{"formula": "ordered BiBr0.5ClI1.5", "case": "sheet", "xc": "LAK", "remark": "doubtful: it includes the strain energy of another functional's geometry", "mixing energy relative to isostructural Bi2Br3I3 and Bi2Cl3I3 sheets [meV per atom]": -0.011}